First-principles data

MACE-MPA-0 (machine-learned potential) run on La3Ga3Al in P-1, neutral lanthanum vacancy (next to 2 Al, 6 Ga and 4 La), 28-atom cell, chemical potentials of the pure elements finished: ΔEf = 2.4 eV
r2SCAN run on β-cristobalite silicon(IV) oxide in I-42d, neutral oxygen vacancy, O-rich environment, 24 atoms per supercell finished: ΔEf = 5.5 eV
HSE06 run on In2GaAl4P7 in Imm2, neutral Ga-on-P antisite (next to 4 Al), 28-atom cell, from the pure elements (remark: doubtful: it includes the strain energy of another functional's geometry) finished: ΔEf = 3.9 eV
PBEsol run on Sc6As5Se in C2/m, neutral interstitial scandium, 36-atom cell, chemical potentials of the pure elements finished: ΔEf = 4.1 eV